At the GGA-PBEsol level, YAl (Cmcm) shows a ΔEf of -0.42 eV atom⁻¹.

According to r²SCAN, zincblende AlP (non-spin-polarized) has a volume of 20.6 Å3/atom.

According to r²SCAN, Co4 Fe1 Ni8(311) surface (C2/m, #12) has a surface energy of 2.22 J m⁻².

According to optB86b-vdW, Se1 Ta1 Ti1 (P4/nmm, #129) has an interlayer sliding barrier of 8.32 meV/Å² and an interlayer slip barrier (harder-to-shear interface if there are two) of 8.32 meV/Å².